DFT results

crystal & symmetry & system & method & result \\
\hline
rhombohedral lanthanum aluminium oxide & R-3c & Li$_\text{i}$ & the study of a defect (r2SCAN, against HSE06's band edges, with one trapped carrier's self-interaction removed) & energy of formation of the defect with the Fermi energy at the gap centre, in the growth limit that favours it 1.58 eV; interstitial E$_{f}$ at E$_{F}$ = E$_{g}$/2 (elemental chemical potential) 1.38 eV \\
BeZnSi2P4 & I-4 & interstitial Mn & the study of a defect (r2SCAN, against HSE06's band edges) & energy of formation of the defect with the Fermi energy at the gap centre, in the growth limit that favours it 2.27 eV; interstitial E$_{f}$ at E$_{F}$ = E$_{g}$/2 (elemental chemical potential) 1.79 eV \\
Ti$_{3}$Pb$_{2}$O$_{8}$ & C2/m & Fe$_\text{Ti}$ & the study of a defect (r2SCAN+rVV10, against HSE06's band edges) & energy of formation of the defect with the Fermi energy at the gap centre, in the growth limit that favours it 0.12 eV; defect formation energy at mid-gap on the lowest-energy site under the most favorable growth conditions -0.05 eV \\
rhenium ditelluride & P-1 & Cu$_\text{i}$ & the study of a defect (r2SCAN+rVV10, against HSE06's band edges) & energy of formation of the defect with the Fermi energy at the gap centre, in the growth limit that favours it 1.10 eV; interstitial E$_{f}$ at E$_{F}$ = E$_{g}$/2 (elemental chemical potential) 1.10 eV \\
SnAg$_{2}$Te$_{2}$Se & Cmc2$_{1}$ & Li$_\text{i}$ & the study of a defect (r2SCAN+rVV10, against HSE06's band edges) & energy of formation of the defect with the Fermi energy at the gap centre, in the growth limit that favours it 0.59 eV; interstitial E$_{f}$ at E$_{F}$ = E$_{g}$/2 (elemental chemical potential) -1.44 eV \\
BiGa$_{2}$P & I-42d & Sn$_\text{Bi}$ & the study of a defect (r2SCAN, against HSE06's band edges) & energy of formation of the defect with the Fermi energy at the gap centre, in the growth limit that favours it 0.24 eV \\
SnIn$_{2}$ZnSb$_{4}$ & I-42m & Na$_\text{i}$ & the study of a defect (r2SCAN, against HSE06's band edges) & energy of formation of the defect with the Fermi energy at the gap centre, in the growth limit that favours it 0.39 eV; interstitial E$_{f}$ at E$_{F}$ = E$_{g}$/2 (elemental chemical potential) -0.48 eV \\
Hf$_{3}$CeO$_{8}$ & P1 & Sc$_\text{Hf}$ & the study of a defect (r2SCAN, against HSE06's band edges) & energy of formation of the defect with the Fermi energy at the gap centre, in the growth limit that favours it 0.75 eV \\
SnCdSbP & Cc & Cu$_\text{Cd}$ & the study of a defect (r2SCAN+rVV10, against HSE06's band edges) & energy of formation of the defect with the Fermi energy at the gap centre, in the growth limit that favours it 0.45 eV \\
Ag2CuPS4 & I-4 & interstitial Li & the study of a defect (r2SCAN, against HSE06's band edges) & energy of formation of the defect with the Fermi energy at the gap centre, in the growth limit that favours it 1.37 eV; interstitial E$_{f}$ at E$_{F}$ = E$_{g}$/2 (elemental chemical potential) -0.88 eV \\
MoBi$_{14}$O$_{24}$ & P1 & H$_\text{i}$ & the study of a defect (r2SCAN, against HSE06's band edges) & energy of formation of the defect with the Fermi energy at the gap centre, in the growth limit that favours it 0.08 eV \\
Be$_{4}$CdTe$_{5}$ & I-4m2 & N$_\text{Te}$ & the study of a defect (r2SCAN+rVV10, against HSE06's band edges) & energy of formation of the defect with the Fermi energy at the gap centre, in the growth limit that favours it 1.66 eV; defect formation energy at mid-gap on the lowest-energy site under the most favorable growth conditions 1.66 eV \\
Ti$_{3}$Y$_{2}$O$_{9}$ & Pnma & Al$_\text{Ti}$ & the study of a defect (r2SCAN, against HSE06's band edges, with one trapped carrier's self-interaction removed) & energy of formation of the defect with the Fermi energy at the gap centre, in the growth limit that favours it 0.64 eV \\
Pt$_{3}$Zr$_{3}$Sb$_{4}$ & I-43d & Mg$_\text{Zr}$ & the study of a defect (r2SCAN, against HSE06's band edges) & energy of formation of the defect with the Fermi energy at the gap centre, in the growth limit that favours it 1.30 eV \\
stannite-type SnHgCu$_{2}$S$_{4}$ & - & Zn$_\text{i}$ & the study of a defect (r2SCAN, against HSE06's band edges) & energy of formation of the defect with the Fermi energy at the gap centre, in the growth limit that favours it 1.98 eV; interstitial E$_{f}$ at E$_{F}$ = E$_{g}$/2 (elemental chemical potential) 0.49 eV \\
As$_{2}$Te$_{2}$Se & R-3m & H$_\text{i}$ & the study of a defect (r2SCAN+rVV10, against HSE06's band edges) & energy of formation of the defect with the Fermi energy at the gap centre, in the growth limit that favours it 1.53 eV \\